compound; space group; functional; remark; mixing energy relative to Sr2HfTiO6 and Pb2HfTiO6 in the P4/mmm structure [meV per atom]
HfO6PbSrTi; Pmmm; r2SCAN; doubtful: it includes the strain energy of another functional's geometry; -0.565